compound & case & functional & remark & result \\
\hline
melt-quenched amorphous Si$_3$N$_4$ & $\mathrm{Ag_{i}}$ & HSE & this method failed its lab check in oxides; a learned potential made the glass; often metastable; the carrier often lies away from the defect & standard deviation of the thermodynamic transition level ε(+3/+2) with respect to the VBM, over sites 0.69 eV \\
melt-quenched amorphous TiO (atomic ratio Ti:O = 33.3:66.7) & $\mathrm{H_{i}}$ & HSE & this method failed its lab check; a learned potential made the glass; the carrier often lies away from the defect & standard deviation of the thermodynamic transition level ε(0/-1) with respect to the VBM, over sites 0.18 eV; standard deviation of the thermodynamic transition level ε(+1/-1) with respect to the VBM, over sites 0.12 eV \\